Compound	Symmetry	System	Method	Remark	Result
α-gallium nitride	-	Mn substituting for Ga, charge 0, spin 2, about C3v symmetry	DD-PBE0 on HSE06 geometries	-	net spin on all the Ga atoms 0.11 electrons; net spin on all the Mn atoms 3.75 electrons; net spin on all the N atoms 0.14 electrons
beta-gallium oxide	No. 12	vacancy–Ge defect pair (Va(Ga)–Ge(Ga)), charge -1, spin 1/2, on the Ga site with 4 O at a mean 1.84 Å and the Ga site with 4 O at a mean 1.84 Å, about Cs symmetry	r2SCAN on HSE06 geometries	this charge is never the stable one	net spin on all the Ga atoms -0.02 electrons; net spin on all the Ge atoms 0.00 electrons; net spin on all the O atoms 1.02 electrons